Calculated properties

According to r²SCAN with HSE06 band edges, Mo on Li's site in ferroelectric LiTaO3 (R3c) (in the growth that favours it most, with chemical potentials relative to the elements of 0 eV for Mo and -2.26 eV for Li) (remark: not checked against measurements) has a defect formation energy of the +3 charge state for EF at the valence band edge of -9.49 eV, a defect formation energy of the +2 charge state for EF at the valence band edge of -6.37 eV, a defect formation energy of the +1 charge state for EF at the valence band edge of -2.17 eV, a defect formation energy of the 0 charge state for EF at the valence band edge of 2.30 eV and a defect formation energy of the -1 charge state for EF at the valence band edge of 6.65 eV.